DFT results

Formula & Symmetry & Case & Method & Remark & Result \\
\hline
Hf2TaSe4Te2 & C2/m & sheet, 2 layers & HSE06+D3(BJ) & doubtful & work function 4.81 eV \\
ScHfSn (100) surface & P4/nmm, tetragonal & 8.4 Å thick & r2SCAN & - & work function 3.79 eV \\
Mg2LaPt & Cmcm, orthorhombic & - & PET-OMAD-S (machine-learned potential) & - & bulk modulus B_0 61 GPa \\
CdSbO2F & P21/m & sheet, 1 layer & TASK & - & E_vac − E_CBM 2.37 eV \\